First-principles data

We ran DFT (r2SCAN) on Cd on Ga's site at the Ga core of the 90° Shockley partial in GaAs in F-43m (Burgers vector 1/6⟨112⟩, line along ⟨110⟩, glide plane (111), core structure: glide set, with the double-period reconstruction, one defect per 16.0 Å of line) and found that its distance from Cd to its nearest atom (at the core, charge +1) is 2.59 Å, its Löwdin charge of Cd (at the core, charge +1) is 1.26 e, its distance of its best site from the core's centre (charge +1) is 2.6 Å and its excess Voronoi volume of its best site in the clean core (charge +1) is 3.8 %.

We ran DFT (r2SCAN) on a free-standing (111) slab, 0.76 nm thick, of CoSi (cobalt monosilicide) in P2₁3 (top surface Co-terminated (cut 0.71 Å above the next Si layer), bottom surface different, 12 atomic layers, ordered Cl coverage of 3 nm⁻² on top only, 300 K, I ∥ [1-21]) (remark: not checked against measurements; magnetic here, unlike the bulk, perhaps spuriously; functionals differ widely on its moments) and found that its ballistic conductance per width (Fermi level shifted by -0.2 eV) is 1.68 G₀/nm, its ballistic conductance per width (Fermi level shifted by -0.1 eV) is 1.40 G₀/nm, its ballistic conductance per width (Fermi level shifted by +0.1 eV) is 1.40 G₀/nm and its ballistic conductance per width (Fermi level shifted by +0.2 eV) is 2.05 G₀/nm.

When an In atom (in CH3In; bonded to C, and to 3 Pd of the surface) of reacted InMe3 (split into CH3In (on Pd) and 2 × CH3 (on Pd)) on bare Pd(111) (coverage 0.95 per nm²) is calculated with PBEsol ΔSCF on r2SCAN+rVV10 geometries (remark: not checked against measurements; other products may be lower), the core-level In 3d5/2 binding-energy shift (relative to In bonded to 3 C in gaseous InMe3, after adding the adsorbate-free surface's work function) is -1.28 eV.

When initially bare Si(100), with buckled dimers (p(2×2)), after adsorbing 5.1 HCl per nm² (1.18 nm² cell) is calculated with HSE06//r2SCAN+rVV10 (remark: a rebuilt layer, which a real surface needn't reach; r2SCAN+rVV10 missed its lab check on level shifts), the highest occupied level of the slab's upper half (relative to vacuum) is -6.27 eV and the lowest unoccupied level of the slab's upper half (relative to vacuum) is -4.29 eV.

We ran r2SCAN ΔSCF on r2SCAN+rVV10 geometries on a surface Hf atom (bonded to 4 O, and to 2 Cl of the adsorbate; 0.5 Å below the adsorbate-free surface's top heavy atom) beside intact adsorbed Cl2 on bare monoclinic HfO2(001) (coverage 0.95 per nm²) (remark: its lab check passed, but had no case like this; the surface is metastable, as it has a lower form; partly dissociated, with a bond stretched by over 18%; at best metastable, as a reacted form is lower; a bond of the surface opens; less sure for a transition metal in a compound) and found that its core-level Hf 4f7/2 binding-energy shift (relative to the substrate's own line) is 0.18 eV, its initial-state part of the Hf 4f7/2 shift (relative to the substrate's own line) is 0.08 eV and its final-state (screening) part of the Hf 4f7/2 shift (relative to the substrate's own line) is 0.10 eV.

We ran r2SCAN on HSE06 geometries on C on Al's site next to Y on Al's site in alpha-Al2O3 in R-3c (charge 0, spin 1/2, about C1 symmetry, nucleus: O with 4 Al at 1.84 to 1.97 Å, 2.54 Å from the atom with the most spin) (remark: in a test radical the isotropic part was over 25% off the all-electron value) and found that its isotropic ¹⁷O hyperfine coupling a is -7.41 MHz and its axial ¹⁷O hyperfine coupling b (A∥ = a + 2b) is -3.04 MHz.

We ran LAK on r2SCAN geometries on a Zn atom (bonded to 4 O; 3.79 Å from the defect) at interstitial H (charge -1; as H on metal; nearest metals Zn at 1.7 Å, Ga at 1.8 Å, Zn at 2.2 Å, Zn at 3.0 Å and Zn at 3.1 Å) in amorphous Ga-Zn oxide (Ga:Zn = 1:5) (remark: such values missed their lab check; a learned potential made the glass; usually not the lowest form at this charge) and found that its quadrupole coupling C_Q of ⁶⁷Zn is -15.1 MHz.

We ran DD-PBE0 on HSE06 geometries on the point defect Cr_La in hexagonal lanthanum(III) oxide (charge -2, spin 5/2, about C1 symmetry, nucleus: La with 7 O at 2.39 to 2.76 Å, 5.4 Å from the atom with the most spin) (remark: this charge is never the stable one; the ground state is unsure) and found that its net spin on the atom (in its Voronoi cell) is 0.004 electrons.

We ran rev-vdW-DF2 on subsurface interstitial P under the Ir(100) surface (1.7 P atoms/nm², most stable site up to 2.15 Å deep) (remark: the real surface reconstructs, unlike this one; a host atom moved far off its site) and found that its vibrational frequency of P in the fixed host (lowest of three modes) is 177 cm⁻¹, its vibrational frequency of P in the fixed host (middle of three modes) is 347 cm⁻¹ and its vibrational frequency of P in the fixed host (highest of three modes) is 424 cm⁻¹.

When the point defect Taᵢ in MgZn₃Se₄ in P-43m (chemically ordered alloy) is calculated with hybrid DFT (HSE06) (remark: a lower state may be missing; this method missed its lab check on levels), the emission width at 300 K (hole capture at charge +1) is 0.45 eV.

We ran harmonic transition-state theory on optB88-vdW//rev-vdW-DF2 on decomposition of adsorbed Hf(HF)NF to adsorbed HfNF and adsorbed HF on Hf/N-terminated HfN(100) (remark: the same calculation in rev-vdW-DF2 missed its lab check on barriers; freeing the products takes more than this barrier; a reactant or product has no intact minimum) and found that its log10 of the forward rate constant in s⁻¹ (200 °C) is 9.0, its log10 of the forward rate constant in s⁻¹ (300 °C) is 9.7 and its log10 of the forward rate constant in s⁻¹ (400 °C) is 10.2.

We ran optB88-vdW//rev-vdW-DF2 on the reaction Rh(acac)(cod)* → Rh(acac)* + cod* on Rh(111) precovered with 15.9 Zn per nm² (1.57 nm² cell, acac: acetylacetonate, cod: 1,5-cyclooctadiene) (remark: the same calculation in rev-vdW-DF2 missed its lab check on clean surfaces' barriers; only an estimate, as no saddle converged) and found that its activation barrier from the adsorbed reactant is 1.36 eV and its energy of the transition state relative to the gas-phase reactant is 0.28 eV.

We ran DFT (r2SCAN) on an O atom (bonded to 3 Ga; 2.53 Å from the defect) at an O vacancy (charge +2; the missing O was bonded to 2 Ga and 1 Zn; nearest metals Zn at 1.9 Å, Ga at 1.9 Å, Ga at 3.0 Å, Zn at 3.3 Å and Ga at 3.5 Å) in amorphous oxide of Ga and Zn in the atomic ratio 2:1 (remark: such values missed their lab check; a learned potential made the glass) and found that its quadrupole coupling C_Q of ¹⁷O is 6.42 MHz and its field-gradient asymmetry η is 0.33.

When a Zn atom (bonded to 4 O; 2.57 Å from the defect) at interstitial H (charge -1; as a hydroxyl; nearest metals Zn at 2.5 Å, Zn at 2.6 Å, In at 2.7 Å, In at 2.7 Å and In at 2.8 Å) in amorphous In-Zn oxide (In:Zn = 5:1) is calculated with HSE06 on r2SCAN geometries (remark: such values missed their lab check; a learned potential made the glass; it may ionize in a larger cell; metals trap two of the electrons, and in HSE06 such forms are almost never as stable as charge +1), the quadrupole coupling C_Q of ⁶⁷Zn is 19.1 MHz.

When a free-standing (110) slab, 1.6 nm thick, of Ta₂Si (ditantalum silicide) in I4/mcm (15 atomic layers thick, Ta surface and Si subsurface layers on each side, 0.75 Å apart before relaxation) is calculated with RPBE on rescaled r2SCAN geometries, the density of states at the Fermi level is 0.753 states/(eV atom).

When the etch step (*Ge)GeH2(OH) + HF(g) + H2O(g) → *GeH + GeH2F(OH)(g) + H2O(g) (HF breaking the last Ge-Ge back bond, with H2O as the proton's relay) on H-terminated Ge(111) (one H per surface Ge atom) (1.25 nm² supercell) is calculated with r2SCAN+rVV10, the length of the new Ge-H bond in the product is 1.54 Å.

We ran G0W0@ωB97X-D3(BJ)//ωB97X-D3(BJ) on gaseous SiCl3(NHtBu) (name: (tert-butylamino)trichlorosilane) and found that its binding energy of occupied level 13 (counted from the highest, with levels of like energy grouped) is 15.8 eV, its binding energy of occupied level 14 (counted from the highest, with levels of like energy grouped) is 16.6 eV, its binding energy of occupied level 15 (counted from the highest, with levels of like energy grouped) is 17.9 eV and its binding energy of occupied level 16 (counted from the highest, with levels of like energy grouped) is 19.2 eV.

When an ordered monolayer of the amine C18H39N (R-NH2 → RNH2*, R = octadecyl) on pristine (111) facet of Ag (5.56 molecules/nm², 2 per cell) is calculated with optB88-vdW on rev-vdW-DF2 geometries (remark: not checked against measurements; noisy by about 0.05 eV), the work function of the uncoated surface is 4.77 eV.

When an O atom (neighbours In at 2.09 Å (which has 4 O), In at 2.17 Å (6 O), In at 2.19 Å (5 O), In at 2.27 Å (6 O)) in amorphous In-Ga-Zn oxide (In:Ga:Zn = 4:1:1) (defect-free, quenched sample 7) is calculated with LAK ΔSCF on r2SCAN geometries (remark: not checked against measurements; a learned potential made the glass), the core-level O 1s binding-energy shift (relative to its element's mean in the defect-free film) is 0.42 eV.

When intact adsorbed dicobalt hexacarbonyl tert-butylacetylene on bare (001) surface of C54-TiSi₂ (0.64 nm⁻² coverage) is calculated with r2SCAN on r2SCAN+rVV10 geometries (remark: the thin slab distorts; the surface is metastable, as it has a lower form; partly dissociated, with a bond stretched by over 18%), the work function with the adsorbate is 4.51 eV.

When an O atom (bonded to 2 In and 1 Ga; to 3 In and 1 Ga without the defect; 2.89 Å from the defect) at an O vacancy holding one H (charge -1; as H on metal; the missing O was bonded to 1 In and 2 Ga; nearest metals Ga at 1.7 Å, In at 2.0 Å, Ga at 3.0 Å, Ga at 3.5 Å and Ga at 3.5 Å) in amorphous oxide of In and Ga in the atomic ratio 1:1 is calculated with HSE06 on r2SCAN geometries (remark: such values missed their lab check; a learned potential made the glass; it may ionize in a larger cell; metals trap two of the electrons, and in HSE06 such forms are almost never as stable as charge +1; includes a lasting rearrangement of the glass), the quadrupole coupling C_Q of ¹⁷O is 4.60 MHz.

When the V_Al–Cᵢ pair in Al₂Ti in Cmmm (Al vacancy at the 4j site, setting with a < b) is calculated with PBEsol + defect scattering theory (remark: not checked against measurements), the residual resistivity in the dilute limit (averaged over directions) is 30.6 μΩ cm per at.%.

We ran PBEsol (partly with r2SCAN force constants) + T-matrix and Boltzmann transport on the point defect Mgᵢ in wurtzite aluminium nitride in P6₃mc (direction-averaged value for charge-neutral defects) (remark: the same calculation in r2SCAN missed its lab check) and found that its threshold defect concentration (lowering the lattice thermal conductivity at 300 K by 10%) is 2.7e+18 cm⁻³ and its threshold defect concentration (lowering the lattice thermal conductivity at 300 K by 50%) is 3.7e+19 cm⁻³.

We ran HSE06 on r2SCAN geometries on an H atom (of a hydroxyl; nearest O at 0.975 and 2.60 Å; its O has In at 2.22 Å (which has 5 O), In at 2.30 Å (5 O), In at 2.44 Å (6 O); H at 1.70 Å) at two interstitial H from a split H2 (charge 0; as one H on metal and a hydroxyl; the metals nearest to either H are Zn at 1.7 Å, In at 2.1 Å, In at 2.6 Å, In at 2.8 Å and In at 2.9 Å) in amorphous oxide of In and Zn in the atomic ratio 2:1 (remark: such values missed their lab check, which had only other elements; a learned potential made the glass) and found that its quadrupole coupling C_Q of ²H is 0.272 MHz and its field-gradient asymmetry η is 0.01.

When zinc blende GaN co-doped with 12.5% Zn and 12.5% Sn on the cation sites (unstressed, disorder represented by a single Ga₃₆Zn₆Sn₆N₄₈ quasirandom cell) is calculated with r2SCAN+rVV10 (remark: not checked against measurements), the energy relative to the wurtzite phase is -12.1 meV per formula unit.

When the reaction C2H2(g) → C2H2* (addition to dangling bonds; one C atom bonds to the bare site) at a bare C atom on otherwise H-terminated diamond(001)-(2×1) surface (neighbouring C site occupied by H, cell area 1.01 nm²) is calculated with ωB97M-V//r2SCAN+rVV10 with a CCSD(T) cluster correction (remark: r2SCAN+rVV10 missed its lab check on barriers), the activation barrier (from the adsorbed state) is 0.31 eV, the transition-state energy (relative to the separated reactants) is 0.06 eV and the reverse barrier is 1.48 eV.

We ran r2SCAN+rVV10 on wurtzite-structure GaN containing 16.7 at.% calcium and 16.7 at.% zirconium relative to total cations ((0001) film, -2% biaxial strain, Ga₃₂Ca₈Zr₈N₄₈ SQS cell, homogeneous polarization switching via the h-BN-like structure) (remark: not checked against measurements) and found that its switching barrier is 407.3 meV per formula unit, its energy of the reversed state relative to the start, with the dopants left in place is -3.0 meV per formula unit and its spontaneous polarization (half the charge switched along c) is 123.3 μC/cm².

We ran ωB97M-V/SMD//B3LYP-D4 on the aqueous cleavage of the Hf-O bond of Hf(OH)2F-OHf(OH)3 (a cluster model of HfO2) by H3PO4 (3 further explicit waters, etchant at 1 mol/L, a path on which the metal first binds the new group) (remark: this method missed its lab check; the metal has fewer neighbors than in many solids, so may react far more easily than its film; the metal may hold too few waters; ωB97M-V's barriers on metals are below measured ones; forms with a further bridge, which can be much lower, were left out) and found that its gas-phase electronic part of the Gibbs energy barrier at 25 °C is 139.0 kJ/mol, its continuum solvation part of the Gibbs energy barrier at 25 °C is -91.7 kJ/mol, its zero-point part of the Gibbs energy barrier at 25 °C is -4.5 kJ/mol, its thermal enthalpy part of the Gibbs energy barrier at 25 °C is -7.2 kJ/mol and its entropic (-TΔS) part of the Gibbs energy barrier at 25 °C is 15.7 kJ/mol.

We ran DFT-PBEsol on an isolated B adatom on W(110) (remark: the same calculation in r2SCAN+rVV10 missed its lab check on barriers) and found that its hopping diffusion barrier in the easiest direction is 1.189 eV.

When CF4 adsorbed on bare TiN(111), ending in Ti (coverage 1.08 per nm², intact) is calculated with r2SCAN+rVV10 (remark: the slab's magnetism is unchecked; the slab's magnetism is probably much exaggerated), the deformation energy of the surface is 0.00 eV, the deformation energy of the adsorbate is 0.00 eV, the interaction energy of the deformed adsorbate and surface is -0.16 eV, the nonlocal dispersion term of the adsorption energy is -0.13 eV, the zero-point energy change on adsorption is 0.00 eV and the highest harmonic wavenumber of the adsorbate is 1244 cm-1.

We ran DD-PBE0 on HSE06 geometries on the Si_Zr–Nb_Zr pair in baddeleyite (zirconium oxide) (charge 0, spin 1/2, about C1 symmetry, nucleus: O with 1 Nb at 2.01 Å and 2 Zr at 2.09 to 2.13 Å, 2.01 Å from the atom with the most spin) and found that its isotropic ¹⁷O hyperfine coupling a is 1.92 MHz, its axial ¹⁷O hyperfine coupling b (A∥ = a + 2b) is -4.54 MHz, its quadrupole coupling eQVzz/h of ¹⁷O is 2.31 MHz and its net spin on the atom (in its Voronoi cell) is 0.035 electrons.

When atomic I adsorbed on Ru(0001) precovered with 5.9 Cl per nm² (1.02 nm² cell) is calculated with rev-vdW-DF2 (remark: this method missed its lab check on clean surfaces), the adsorption energy (negative if bound) is -3.06 eV and the change in adsorption energy from the clean surface (positive if weaker) is 0.64 eV.